DFT results

compound & space group & functional & remark & highest phonon wavenumber at q = 0 (without LO–TO splitting) [cm^-1] \\
\hline
AlPtBa₂ & R3m, No. 160 & PET-MAD-S 1.6 (machine-learned potential) & without LO-TO splitting & 262 \\
ZnV₂N & P6₃/mmc, No. 194 & DFT-PBEsol & without LO-TO splitting & 672 \\
HfS2Cl2 & C2/m & rev-vdW-DF2 & without LO-TO splitting & 507 \\
CoCu3 & P-6m2 & EAM (force field) & without LO-TO splitting & 278 \\
CoPS & Pca2₁, No. 29 & SevenNet-0 (machine-learned potential) & without LO-TO splitting & 362 \\
Ni₃Co₃W₂ & R32, No. 155 & MACE-MPA-0 (machine-learned potential) & without LO-TO splitting & 338 \\
Sn₃AuCa₃Ge₂ & P6̄2m, No. 189 & PET-OMAD-S (machine-learned potential) & without LO-TO splitting & 196 \\
AgNiMg₂ & Fm3̄m, No. 225 & EAM (force field) & without LO-TO splitting & 263 \\